According to harmonic transition-state theory on rev-vdW-DF2, the reaction MoCp(CO)2(NO)* → Mo(cyclo[CCHCHCHCH])(CO)2(NO)* + H* on Mo(321) precovered with 1.8 (Cp) per nm² (periodic surface cell of 1.67 square nanometres) (remark: this method missed its lab check on clean surfaces' barriers; may be too fast, as any rise to the separated fragments isn't counted) has a log10 γ (reaction probability per gas-phase collision with the surface, no blocking by the layer, 300 °C) of 0.0.

At the harmonic transition-state theory on r2SCAN+rVV10//rev-vdW-DF2 level, Rh(acac)(CO)$_2$* → Rh(acac)(CO)* + CO* on Rh(211) with 5.6 Al per nm² preadsorbed (1.78 nm² cell, acac: acetylacetonate) (remark: the same calculation in rev-vdW-DF2 missed its lab check on clean surfaces' barriers; the slab's lower magnetic state isn't used; may be too fast, as any rise to the separated fragments isn't counted) shows a log10 of the reaction probability per incident gas molecule at 300 °C of 0.0.

According to harmonic transition-state theory on rev-vdW-DF2, the dissociation of adsorbed HCHO into CH$_2$* and O* on Ru(0001) bearing 2.9 trimethylenemethane per nm² (1.02 nm² cell, tmm: trimethylenemethane) (remark: this method missed its lab check on clean surfaces' barriers; any barrier to entering the layer is left out) has a log10 γ (reaction probability per gas-phase collision with the surface, no blocking by the layer, 300 °C) of -4.2.

According to harmonic transition-state theory on RPBE//rev-vdW-DF2, the reaction N2H4* → 2 NH2* on Ir(111) precovered with 7.8 CO per nm² (1.03 nm² cell) (remark: the layer rearranges into a higher form than its reference, and a lower one may exist; any barrier to entering the layer is left out; the saddle is mainly another motion than the bond's breaking) has a log10 γ (reaction probability per gas-phase collision with the surface, no blocking by the layer, 300 °C) of -9.6.